* freestanding anatase-phase (I41/amd) TiO2 nanosheet with (001) faces and 6 cation layers, no adsorbates: r2SCAN+rVV10 (remark: not checked against measurements; these methods wrongly put other TiO2 phases below rutile) energy difference ΔE relative to the bulk tetragonal rutile (P42/mnm) phase 398.6 meV per cation, energy of the parent bulk crystal relative to bulk rutile (P42/mnm) -4.3 meV per cation